According to r2SCAN, Zn2Cd2KP3 (R-3m, no. 166) has a first-neighbor distance r(Zn–P) of 2.37 angstrom, a first-neighbor distance r(Cd–P) of 2.53 angstrom and a first-neighbor distance r(K–P) of 3.35 angstrom. At the r2SCAN level, Ni6HfSi4 (P-6m2, no. 187) shows a single-crystal elastic constant C11 of 302 GPa, a single-crystal elastic constant C12 of 162 GPa, a single-crystal elastic constant C13 of 152 GPa, a single-crystal elastic constant C33 of 329 GPa and a single-crystal elastic constant C44 of 100 GPa. At the r2SCAN level, the 237Np Mössbauer spectrum of CsLiNpO3 (Cmcm) shows a Np isomer shift δ (vs. NpAl2) of -6 mm/s. According to r2SCAN+rVV10, C14H8Br6 (P-1, no. 2) has a m*h (14° off [1−10]) of 3.7 mₑ, a m*h (15° off [110]) of 11 mₑ and a hole effective mass along the c axis of 21 mₑ. According to r2SCAN, PtIrRhHf (Pmmm, no. 47) has a bulk elastic modulus of 266 GPa. At the r2SCAN level, Ti5Al (P-62m) shows a g(EF) of 0.74 per eV per atom. According to r2SCAN, Fe5Ta (Cmmm, no. 65) has an ε2 at 0.5 eV excluding the intraband (Drude) term of 45, an ε2 at 0.75 eV excluding the intraband (Drude) term of 30, an ε2 at 1 eV excluding the intraband (Drude) term of 33, an ε2 at 1.25 eV excluding the intraband (Drude) term of 33, an ε2 at 1.5 eV excluding the intraband (Drude) term of 30 and an ε2 at 2 eV excluding the intraband (Drude) term of 26. At the r2SCAN+rVV10 level, Sc3ZrBi4 (Cmmm) shows a g(EF) of 0.36 per eV per atom.